Simulation summary

According to hybrid DFT (HSE06), substitutional In on the Mg site (In<sub>Mg</sub>) in orthorhombic CuYMg in Pbcm (1/8 substitution) has a substitution energy E<sub>sub</sub> of -0.85 eV.
According to GW (G0W0 from r2SCAN), orthorhombic ordered Ga<sub>0.5</sub>In<sub>0.5</sub>As(110) in Pmc2<sub>1</sub> (7.2 Å thick) has a calculated lowest direct band-gap energy E<sub>dir</sub> of 2.059 eV. Experimentally, bulk Ga0.5In0.5As (alloy, F-43m) has a band gap of 0.75 eV.
According to DFT-PBEsol, Zr2TiMoZn2 in Cmmm has a heat of formation of -0.22 eV per atom.
According to rVV10, substitutional Ba on the Zr site (Ba<sub>Zr</sub>) in tetragonal zirconia in P4<sub>2</sub>/nmc (1/16 substitution) (remark: doubtful: it includes the strain energy of another functional's geometry) has a substitution energy E<sub>sub</sub> of 6.46 eV.
According to r2SCAN+D3(BJ)-ATM, substitutional Ag on the Y site (Ag<sub>Y</sub>) in beta-yttrium disilicate (1/6 substitution) has a total spin magnetic moment of the cell of 2 Bohr magnetons and a highest spin magnetic moment among all atomic sites of 0.779 Bohr magnetons.
According to DFT (r2SCAN), a neutral Mg-on-Rh antisite (Mg<sub>Rh</sub>) in tetragonal AuRhMg<sub>2</sub> in P4/mmm (32-atom supercell, referenced to the pure elements) has a ΔE<sub>f</sub> of 1.24 eV.
According to PBEsol+D3(BJ), a neutral Mg-on-Al antisite in NaMg2AlS4 in I-42m (64-atom cell) has a calculated widest DOS gap near the Fermi level E<sub>F</sub> of 3.155 eV and a calculated electronic gap between occupied and empty levels of 0.000 eV.
At the DFT (r2SCAN) level, As substituting for Te (site 1 of 2) in LaYCu2O2Te2 in P4mm (1 in 8) shows a calculated widest DOS gap near the Fermi level E<sub>F</sub> of 1.392 eV and a calculated electronic gap between occupied and empty levels of 0.000 eV.
At the DFT-PBEsol level, substitutional Nb on the Cu site (Nb<sub>Cu</sub>) in auricupride (Cu<sub>3</sub>Au) (1/24 substitution) shows a substitution energy E<sub>sub</sub> of 0.91 eV.
At the DFT-PBEsol level, trigonal Rh<sub>2</sub>Sc<sub>3</sub>(0001) in P-3m1 (11.0 Å thick) shows a work function Φ of 2.84 eV.
According to vdW-DF-C09, rhombohedral Mn<sub>2</sub>InBiO<sub>6</sub> in R3 has a highest spin magnetic moment among all atomic sites of 4.012 Bohr magnetons.
At the MACE-MPA-0 (machine-learned potential) level, Ru5NiPt2 in C2/m shows a polycrystalline transverse sound velocity of 3.347 km s⁻¹ and a Debye temperature from elastic constants of 460.5 K.